First-principles data

Formula	Symmetry	Case	Theory	Remark	Result
Al3InN4	No. 8	(010) face, t_film = 4.8 Å	DFT (PBEsol)	-	average nearest-neighbor distance 1.864 Å; separation of the film's two opposite outermost atomic planes 3.499 Å; shortest interatomic contact 1.798 Å
VP	-	(10-10)-oriented slab, about 8 Å thick, with sulfur in place of the outermost phosphorus	DFT (PBEsol)	-	average nearest-neighbor distance 2.321 Å; geometric thickness (center to center of the outermost atoms) 7.255 Å; first-neighbor distance from a substitutional site to the film's host atoms 2.389 Å
Ta2O5	No. 65	(010) face, t_film = 13.1 Å	DFT (PBE)	-	average nearest-neighbor distance 1.943 Å; separation of the film's two opposite outermost atomic planes 11.11 Å; shortest interatomic contact 1.894 Å
Hg5SSe2Te2	R3m	(11-20) surface, 8.8 Å film	DFT (PBEsol)	-	average nearest-neighbor distance 2.615 Å; separation of the film's two opposite outermost atomic planes 7.653 Å; shortest interatomic contact 2.473 Å
orthorhombic ZnSiN2	No. 33	(010) face, t_film = 15.8 Å	DFT (PBE)	-	average nearest-neighbor distance 1.808 Å; separation of the film's two opposite outermost atomic planes 14.67 Å; shortest interatomic contact 1.663 Å
Sn2CuAu	No. 58	(010) face, t_film = 7.3 Å	DFT (PBEsol)	-	average nearest-neighbor distance 2.645 Å; separation of the film's two opposite outermost atomic planes 5.478 Å; shortest interatomic contact 2.624 Å
FeCo	No. 166	(10-10) face, t_film = 4.3 Å	DFT (PBEsol)	-	average nearest-neighbor distance 2.354 Å; separation of the film's two opposite outermost atomic planes 3.581 Å; shortest interatomic contact 2.291 Å
Pt2GeSi	No. 51	(100) face, t_film = 5.0 Å	DFT (PBE)	-	average nearest-neighbor distance 2.464 Å; separation of the film's two opposite outermost atomic planes 2.604 Å; shortest interatomic contact 2.446 Å
PdTe2	P-3m1	(10-10) surface, 7.1 Å film	DFT (PBE)	-	average nearest-neighbor distance 2.671 Å; separation of the film's two opposite outermost atomic planes 5.522 Å; shortest interatomic contact 2.668 Å
Ru3Mo	No. 194	(0001) face, t_film = 6.5 Å	DFT (PBEsol)	-	average nearest-neighbor distance 2.588 Å; separation of the film's two opposite outermost atomic planes 4.155 Å; shortest interatomic contact 2.568 Å
Pb3S2Se	No. 139	(110) face, t_film = 6.1 Å	DFT (PBE)	-	average nearest-neighbor distance 2.758 Å; separation of the film's two opposite outermost atomic planes 2.990 Å; shortest interatomic contact 2.706 Å
InAl2N2P	P3m1	(11-20) surface, 6.9 Å film	DFT (r2SCAN)	-	average nearest-neighbor distance 1.963 Å; separation of the film's two opposite outermost atomic planes 6.251 Å; shortest interatomic contact 1.810 Å
Ga3InSe4	No. 8	2D sheet, number of layers: 1	PBE+D3(BJ)	-	average nearest-neighbor distance 2.493 Å; geometric thickness (center to center of the outermost atoms) 5.105 Å; unit-cell parameter a 3.831 Å; b lattice parameter 6.643 Å
AlIn2P3	No. 164	(10-10) face, t_film = 13.0 Å	DFT (PBEsol)	-	average nearest-neighbor distance 2.521 Å; separation of the film's two opposite outermost atomic planes 13.10 Å; shortest interatomic contact 2.323 Å
Ga4CdAs4S	No. 160	(11-20) face, t_film = 4.0 Å	DFT (r2SCAN)	-	average nearest-neighbor distance 2.369 Å; separation of the film's two opposite outermost atomic planes 2.530 Å; shortest interatomic contact 2.246 Å
ZnLi2	No. 160	(11-20) face, t_film = 7.1 Å	DFT (PBE)	-	average nearest-neighbor distance 2.667 Å; separation of the film's two opposite outermost atomic planes 6.913 Å; shortest interatomic contact 2.646 Å
SnAuY	No. 186	(10-10) face, t_film = 4.1 Å	DFT (PBE)	-	average nearest-neighbor distance 2.835 Å; separation of the film's two opposite outermost atomic planes 2.995 Å; shortest interatomic contact 2.740 Å
B4 MgO	-	(10-10) face, t_film = 11.4 Å	DFT (PBEsol)	-	average nearest-neighbor distance 1.934 Å; separation of the film's two opposite outermost atomic planes 9.395 Å; shortest interatomic contact 1.887 Å
GeTiO4	No. 113	(100) face, t_film = 9.1 Å	DFT (r2SCAN)	-	average nearest-neighbor distance 1.850 Å; separation of the film's two opposite outermost atomic planes 8.668 Å; shortest interatomic contact 1.816 Å
Zn4MnSe5	No. 160	(11-20) face, t_film = 8.2 Å	DFT (r2SCAN)	-	average nearest-neighbor distance 2.411 Å; separation of the film's two opposite outermost atomic planes 6.643 Å; shortest interatomic contact 2.382 Å
CrB4	Immm	(110) surface, 4.9 Å film	DFT (PBEsol)	doubtful	average nearest-neighbor distance 1.750 Å; separation of the film's two opposite outermost atomic planes 3.118 Å; shortest interatomic contact 1.644 Å
Sn3S3Te2Se	-	sheet	DFT (PBE)	-	average nearest-neighbor distance 2.717 Å; geometric thickness (center to center of the outermost atoms) 3.284 Å; unit-cell parameter a 6.715 Å; average distance between Se and its 3 nearest neighbours 2.716 Å; average distance between Te and its 3 nearest neighbours 2.917 Å
CoMnVTi	No. 99	(110) face, t_film = 6.2 Å	DFT (PBE)	-	average nearest-neighbor distance 2.432 Å; separation of the film's two opposite outermost atomic planes 4.423 Å; shortest interatomic contact 2.363 Å
anti-CdI2-type Ag2F	-	(10-10) face, t_film = 12.7 Å	DFT (PBEsol)	-	average nearest-neighbor distance 2.374 Å; separation of the film's two opposite outermost atomic planes 11.50 Å; shortest interatomic contact 2.324 Å